With r2SCAN+rVV10, we obtain for HfO₂, tetragonal, S.G. P42/nmc, 6.25% of cation sites occupied by Ti (epitaxially strained to the (001) plane of the polar phase at 0% biaxial strain, in its own lowest-energy orientation, single Hf₃₀Ti₂O₆₄ SQS) (remark: the tetragonal cell is distorted, and is tetragonal only on average) a Born effective charge Z* of Ti (average) of 5.17 e, a Born effective charge Z* of Hf (average) of 5.23 e and a Born effective charge Z* of O (average) of -2.62 e.
With r2SCAN+rVV10, we obtain for titanium-doped ZrO₂ in the polar Pca2_1 phase, Ti on 6.25% of cation sites ((001) layer biaxially strained by +2%, one Zr₃₀Ti₂O₆₄ quasirandom cell, no configurational averaging) a Born effective charge Z* of Ti (average) of 5.31 e, a Born effective charge Z* of Zr (average) of 5.40 e and a Born effective charge Z* of O (average) of -2.69 e.